Q: What does DD-RSH-CAM give for interstitial Na (Naᵢ) in NaErO₂ in C2/c (remark: further charges may be stable; 4f levels left out)?
A: The charge-state transition level (+/0) referenced to the VBM is 7.34 eV and the charge-state transition level (+/0) under the CBM is 0.21 eV.

Task: estimate the RPA+ on HSE06's orbitals result for N interstitial migration in strontium titanate (SrTiO₃) (tetragonal, charge state +3) (remark: this method missed its lab check).
Answer: hopping barrier within the (0 0 1) plane 0.40 eV

Q: What does r2SCAN with HSE06 band edges give for Sc-site Zr (Zr_Sc) in CaFe2O4-type strontium scandate (site 4c at 0.08 0.25 0.89) (remark: further charges may be stable)?
A: The number of unpaired spins in charge state +1 is 0.00 and the number of unpaired spins in charge state 0 is 1.

Task: estimate the RPA+ on r2SCAN's orbitals result for Cl interstitial migration in boron nitride (BN) (hexagonal, charge state -1) (remark: this method missed its lab check).
Answer: hopping barrier within the (0 0 1) plane 0.25 eV

Task: estimate the r2SCAN+rVV10 result for hole self-trapping in YSbS₃ in P2₁/m (remark: no self-trapped carrier was found).
Answer: trapping energy 0.00 eV

Task: estimate the r2SCAN with HSE06 band edges result for Hf-site Ni (Ni_Hf) in Hf₃TiO₈ in I4̄2m (site 4d at 0 0.5 0.25).
Answer: free-to-bound emission linewidth at 300 K (electron capture in charge state -1) 0.66 eV

Q: What does HSE06 give for Li on Sr's site in SrZn2(AsO4)2 in P21/c?
A: The charge-state transition level (+/-) referenced to the VBM is 1.02 eV and the charge-state transition level (+/-) under the CBM is 4.06 eV.

Task: estimate the HSE06 result for the As-H pair (As_Si–Hᵢ) in quartz (silica) in P3₂21 (remark: As_Si–H_i(+2) is lower with its parts further apart).
Answer: metastable charge-state transition level (2+/+) referenced to the VBM 2.27 eV and metastable charge-state transition level (2+/+) under the CBM 5.52 eV

Q: What does r2SCAN give for Na₂PdF₆ in P321?
A: The ΔE_f is -2.26 eV/atom.

Q: What does r2SCAN with HSE06 band edges give for interstitial H in SrCu2O4 in I41/a?
A: The number of unpaired spins in charge state +1 is 0.00 and the number of unpaired spins in charge state 0 is 1.

Task: estimate the r2SCAN with HSE06 band edges result for Si-site Al (Al_Si) in benitoite-type BaSi₄O₉ (site 2c at 1/3 2/3 0) (remark: further charges may be stable).
Answer: free-to-bound emission linewidth at 300 K (electron capture in charge state 0) 0.81 eV

Q: What does r2SCAN+rVV10 give for the (001) surface of BiScSe3 in P21/m (ending in Se over Bi, from the bulk band edges)?
A: The E_vac − E_CBM is 4.49 eV.

Task: estimate the r2SCAN with HSE06 band edges result for a Ca-site vacancy (V_Ca) in CaCuSb in P6₃/mmc (in the growth that favours it most).
Answer: defect formation energy of the 0 charge state for E_F at the valence band edge 0.28 eV, defect formation energy of the -1 charge state for E_F at the valence band edge 0.29 eV and defect formation energy of the -2 charge state for E_F at the valence band edge 0.32 eV

Task: estimate the r2SCAN+rVV10 with HSE06 band edges result for a S-on-Cd antisite (S_Cd) in HgCd₂S₃ in Cc (site 4a at 0.0 0.25 0.5) (remark: further charges may be stable).
Answer: no-phonon line energy for hole trapping by the defect in charge state 0 0.78 eV, lattice reorganization energy λ (h⁺ capture, initial q = 0) 0.45 eV, mean phonon energy of the q → q + 1 hole-capture transition with q = 0 19 meV, lower limit of the Huang-Rhys parameter for hole capture at q = 0 23.8 and classical barrier for nonradiative hole capture in charge state 0 0.06 eV

Q: What does r2SCAN give for the (001) surface of ThCo2Sn2 in P4/nmm (ending in half a plane of Sn over Co)?
A: The surface energy γ is 1.20 J/m^2.

Q: What does r2SCAN+rVV10 give for As2O3 in P21 (layer: kind 1 of 2)?
A: The energy per unit area required to peel a layer from the bulk is 16.5 meV/Å², the exfoliation energy is 61 meV per atom, the monolayer ionization potential is 6.31 eV and the monolayer electron affinity is 2.09 eV.

Q: What does r2SCAN give for the YbNi₄Cd(100) surface in F4̄3m (terminated by a half layer of Cd, with 2 Ni beneath)?
A: The half the trace of the surface stress tensor (tensile positive) is 1.0 N/m.

Q: What does r2SCAN give for the Ca₅AuZn₂(110) surface in I4/mcm (Zn-terminated, with 2 Ca beneath and, on the other side, Ca₄Zn₂-terminated, with Zn beneath)?
A: The averaged surface energy E_surf is 0.75 J/m^2 and the tensile surface stress averaged over both faces and all in-plane directions is 0.4 N/m.

Task: estimate the r2SCAN+U result for a (100) slab of marokite (CaMn₂O₄) (Ca-terminated, with O and Mn₂O₃ beneath).
Answer: Ca surface-atom displacement along the outward normal, referenced to the slab center -0.17 Å

Q: What does HSE06 give for a N-site vacancy (V_N) in sinoite (disilicon dinitride oxide) (remark: v_N(+3) can rearrange into a lower defect; v_N can rearrange into a lower defect; shallow levels aren't counted)?
A: The maximum stable charge is 3 e.

Task: estimate the r2SCAN with HSE06 band edges result for In-site Sn (Sn_In) in SrLaInO₄ in Pca2₁ (remark: further charges may be stable).
Answer: charge-state transition level (+/-) referenced to the VBM 3.79 eV and charge-state transition level (+/-) under the CBM 0.51 eV

Q: What does r2SCAN give for the La₃NiAlS₇(112̄0) surface in P6₃ (La-terminated, with La beneath)?
A: The La surface-atom displacement along the outward normal, referenced to the slab center is -0.36 Å.

Q: What does r2SCAN give for Mn interstitial migration in zinc oxide (ZnO) in P6₃mc (wurtzite, charge state +2, unpaired electrons: 5)?
A: The energy barrier for three-dimensional migration is 0.56 eV.

Task: estimate the r2SCAN+U result for the FeAlF₆(112̄0) surface in R3̄ (F-terminated, with F, F and FeAl beneath).
Answer: atom-projected moment m of the Fe atoms closest to the surface 3.85 Bohr magnetons

Q: What does HSE06 give for the (0001) surface of NiIrF6 in P-31c (ending in half a plane of Ni over 3 F, from the bulk band edges)?
A: The IP is 10.31 eV.

Q: What does HSE06 give for interstitial Ta (Taᵢ) in M'-lutetium tantalate?
A: The charge-state transition level (5+/4+) referenced to the VBM is 3.04 eV, the charge-state transition level (5+/4+) under the CBM is 2.71 eV, the charge-state transition level (4+/3+) referenced to the VBM is 3.10 eV, the charge-state transition level (4+/3+) under the CBM is 2.65 eV, the charge-state transition level (3+/2+) referenced to the VBM is 3.62 eV and the charge-state transition level (3+/2+) under the CBM is 2.13 eV.

Q: What does r2SCAN give for a random alloy of Ta0.5Sb1.5O5 in C2/c?
A: The energy of mixing is -8.9 meV per atom, the regular solution parameter Ω is -0.166 eV per shared site, the D_calc is 7.20 g/cc and the volume expansion relative to Vegard's rule is 0.0 %.

Task: estimate the r2SCAN result for a randomly mixed alloy of Sc₀.₇₅Hf₀.₂₅Al₃ in Pm3̄m.
Answer: ΔE_f -0.47 eV/atom

Q: What does r2SCAN with HSE06 band edges give for a Mg-site vacancy (V_Mg) in Mg₂InPN₄ in Pmn2₁ (in equilibrium with the phases into which the crystal would decompose)?
A: The defect formation energy of the +4 charge state for E_F at the valence band edge is 2.97 eV, the defect formation energy of the +1 charge state for E_F at the valence band edge is 4.35 eV, the defect formation energy of the -1 charge state for E_F at the valence band edge is 5.38 eV and the defect formation energy of the -2 charge state for E_F at the valence band edge is 7.12 eV.

Q: What does r2SCAN give for the FeNi₃(0001) surface in P6₃/mmc (FeNi₃-terminated, with FeNi₃ beneath)?
A: The atom-projected moment m of the Fe atoms closest to the surface is 3.22 Bohr magnetons and the atom-projected moment m of the Ni atoms closest to the surface is 0.83 Bohr magnetons.

Q: What does HSE06 give for S on W's site in 2H-WS2 in P63/mmc?
A: The charge-state transition level (0/-) referenced to the VBM is 0.95 eV and the charge-state transition level (0/-) under the CBM is 0.71 eV.

Q: What does r2SCAN+rVV10 give for the BaGdAuSe₃(011) surface in Cmcm (Au-terminated, with Se beneath, from the bulk band edges)?
A: The E_vac − E_CBM is 3.82 eV.